crystal & space group & system & theory & remark & result \\
\hline
(010)-oriented ordered InP$_{0.5}$As$_{0.5}$ surface & Cm & thickness t = 6.3 Å & r2SCAN & - & E$_{vac}$ − E$_{VBM}$ 5.27 eV \\
Mo$_5$Ta$_2$C$_3$N$_4$ & P$\bar{6}$m2 & phosphorus-on-carbon substitution (next to 3 Mo and 3 Ta), x_P = 8.33% & r2SCAN & - & average DOS within approximately ±0.4 eV of the Fermi level 0.403 states/eV per atom \\
CoTeI & - & neutral vacant cobalt site in a sheet, 36-atom supercell & PBEsol & - & calculated energy gap between occupied and unoccupied states 0.070 eV; calculated widest band gap in the vicinity of the Fermi level 0.209 eV \\
Cd2OS & I-42d & (110) surface, 7.7 Å film & vdW-DF3-opt1 & - & electron affinity χ 4.99 eV \\
VTa$_2$Na$_9$Te$_{12}$ & P3m1 & - & r2SCAN+D3(BJ)-ATM & - & volume per atom 31.0 Å3/atom \\
Zr$_6$C$_2$NSe$_3$ & C2/m & phosphorus-on-selenium substitution (site 1 of 2), 1/9 substitution & r2SCAN & - & substitution energy 0.24 eV \\
ordered KNaSe$_{0.5}$Te$_{0.5}$ & P4mm & rubidium-on-sodium substitution, 1/8 substitution & BEEF-vdW & - & calculated widest band gap in the vicinity of the Fermi level 1.727 eV; calculated energy gap between occupied and unoccupied states 1.727 eV \\
SnTi$_4$Te$_8$ & F$\bar{4}$3m & - & SevenNet-l3i5 (machine-learned potential) & - & Hill-averaged shear modulus G$_H$ 9.48 GPa; polycrystalline Young's modulus (Hill) 24.95 GPa; C11 30.43 GPa; C12 18.79 GPa; C44 13.14 GPa; Hill-averaged Poisson ratio 0.317 \\
(10$\bar{1}$0)-oriented Zr$_2$Hf surface & P6/mmm & thickness t = 17.1 Å & PBEsol & - & surface energy per unit area 2.15 J/m² \\
(10$\bar{1}$0)-oriented PtCo$_4$Fe surface & P6/mmm & thickness t = 6.9 Å & HSE06 & doubtful: it includes the strain energy of another functional's geometry & surface energy per unit area 1.76 J/m² \\
SbTe & P$\bar{3}$m1 & - & B3LYP & doubtful & calculated widest band gap in the vicinity of the Fermi level 0.368 eV; calculated energy gap between occupied and unoccupied states 0.368 eV \\
Sn8Si7C & P1 & - & AM05 & - & average DOS within approximately ±0.4 eV of the Fermi level 0.162 states/eV per atom \\